DFT results

| compound | case | theory | remark | change in initial-state Si 2p binding energy caused by the defect at one atom 3.9 Å from its centre [eV] | change in initial-state O 1s binding energy caused by the defect at one atom 4.0 Å from its centre [eV] | change in initial-state Si 2p binding energy caused by the defect at one atom 4.0 Å from its centre [eV] |
|---|---|---|---|---|---|---|
| SiO2 on Si(111) | O dangling bond (backed by one Si) (charge 0; spin moment 1 μB; 4.2 Å into the amorphous SiO2 from the interface; nearest its centre are O at 0.0 Å, Si at 1.6 Å and Si at 1.6 Å) in a stack | PBEsol on HSE06 geometries | atoms' shifts narrowly missed their lab check; one small model of the interface; atoms move off their sites; the defect has rebonded away from its first site | 0.05 | 0.01 | 0.18 |